CdAl (Fd-3m) / rSCAN / Fermi velocity averaged over the Fermi surface 12.94 10⁵ m/s
ordered EuS$_{0.5}$Te$_{0.5}$ (P4/mmm) / DFT (PBE) / Fermi velocity averaged over the Fermi surface 1.432 10⁵ m/s / maximum spin magnetic moment on a single atom 6.778 Bohr magnetons
In$_2$Bi (P6/mmm) / WC+SOC / Fermi velocity averaged over the Fermi surface 8.462 10⁵ m/s
cubic NbN, at 2.5 GPa / rev-vdW-DF2 / Fermi velocity averaged over the Fermi surface 8.621 10⁵ m/s
TaWN$_2$ (P4/mmm) / optB88-vdW (remark: doubtful) / Fermi velocity averaged over the Fermi surface 6.233 10⁵ m/s
TaNbP2 (P-6m2), +1.5% biaxial strain in the (0001) plane / PBEsol+SOC / Fermi velocity averaged over the Fermi surface 3.322 10⁵ m/s
beta-CdAu / RPBE (remark: doubtful) / Fermi velocity averaged over the Fermi surface 15.06 10⁵ m/s
Pb$_3$Sn (C2/m) / DFT (PBEsol) (remark: doubtful) / Fermi velocity averaged over the Fermi surface 11.49 10⁵ m/s
rhombohedral Sb (R$\bar{3}$m), -2% isotropic strain within the (0001) plane / PBE+D3(BJ) / Fermi velocity averaged over the Fermi surface 6.257 10⁵ m/s / strain energy per atom 7.002 meV/atom / avg. in-plane stress (+ = tension) -1.553 GPa
InSe (P6$_3$/mmc) / DFT (PBEsol) (remark: doubtful) / Fermi velocity averaged over the Fermi surface 6.733 10⁵ m/s
Na$_3$Sb (Pmm2), lattice fixed to that of Ag$_3$Sb / WC / Fermi velocity averaged over the Fermi surface 7.405 10⁵ m/s
L12 Au$_3$Cu / DFT (PBEsol) / Fermi velocity averaged over the Fermi surface 8.958 10⁵ m/s
WP (Fm$\bar{3}$m), at 2.5 GPa / optB86b-vdW (remark: doubtful) / Fermi velocity averaged over the Fermi surface 5.044 10⁵ m/s
beta-CoAl / DFT (PBE) (remark: doubtful) / Fermi velocity averaged over the Fermi surface 2.777 10⁵ m/s
L12-ordered Cu$_3$Ag, +2% isotropic strain within the (001) plane / DFT (LDA) / Fermi velocity averaged over the Fermi surface 8.537 10⁵ m/s
CuGaO$_2$ (I4mm), at 8 GPa / PBE+D3(BJ) / Fermi velocity averaged over the Fermi surface 5.213 10⁵ m/s
AuInS$_2$ (P3m1) / DFT (PBEsol) (remark: doubtful) / Fermi velocity averaged over the Fermi surface 3.851 10⁵ m/s
L12 PdFe$_3$ / DFT (PBE) (remark: doubtful) / Fermi velocity averaged over the Fermi surface 2.792 10⁵ m/s
AgInS$_2$ (P3m1), lattice fixed to that of AgInSe$_2$ / DFT (LDA) (remark: doubtful) / Fermi velocity averaged over the Fermi surface 2.311 10⁵ m/s
Li$_2$InPb (Fm$\bar{3}$m) / DFT (PBEsol) (remark: doubtful) / Fermi velocity averaged over the Fermi surface 11.60 10⁵ m/s
GaAlNSb (P3m1) / DFT (PBEsol) (remark: doubtful) / Fermi velocity averaged over the Fermi surface 5.437 10⁵ m/s
ThAu (Cmcm), +3% isotropic strain within the (001) plane / r2SCAN+D4 (remark: doubtful) / Fermi velocity averaged over the Fermi surface 3.513 10⁵ m/s
RuPt$_2$Ni (P4/mmm), uniaxial [110] strain of -2.4% / DFT (PBE) (remark: doubtful) / Fermi velocity averaged over the Fermi surface 2.670 10⁵ m/s
RuCu$_2$ (Fm$\bar{3}$m) / DFT (PBEsol) (remark: doubtful) / Fermi velocity averaged over the Fermi surface 2.607 10⁵ m/s
AgCuSn (P3m1), lattice fixed to that of AgCuAl / DFT (PBEsol) (remark: doubtful) / Fermi velocity averaged over the Fermi surface 10.50 10⁵ m/s
YSn3 (Fm-3m), at 2 GPa / r2SCAN+D3(BJ)+SOC (remark: doubtful) / Fermi velocity averaged over the Fermi surface 6.215 10⁵ m/s
Ag$_2$PdSn (P3m1) / DFT (PBEsol) (remark: doubtful) / Fermi velocity averaged over the Fermi surface 7.855 10⁵ m/s
hexagonal close-packed Cd, +2% equibiaxial strain in (0001), other strain components zero / AM05 (remark: doubtful) / Fermi velocity averaged over the Fermi surface 11.91 10⁵ m/s
Al (Fm$\bar{3}$m) / PBE+D3(BJ) (remark: doubtful) / Fermi velocity averaged over the Fermi surface 14.64 10⁵ m/s
Au (Im$\bar{3}$m) / DFT (PBEsol) / Fermi velocity averaged over the Fermi surface 14.01 10⁵ m/s / elastic constant C$_{11}$ 164.9 GPa / elastic constant C$_{12}$ 174.8 GPa / elastic constant C$_{44}$ 71.17 GPa
Cu$_3$In (P$\bar{3}$m1), at 6 GPa / DFT (LDA) / Fermi velocity averaged over the Fermi surface 8.585 10⁵ m/s
NaCl-type CuI / LDA (VWN) / Fermi velocity averaged over the Fermi surface 4.038 10⁵ m/s